Calculated properties

K12BiInSn4O18 (space group Cm), start: HSE06 by GW (G0W0@HSE06) => calculated band gap 4.26 eV